{"compound": "SrAg4CdO4", "space_group": "C2", "method": "MACE-MPA-0 (machine-learned potential)", "formation energy per atom [eV atom⁻¹]": -0.88}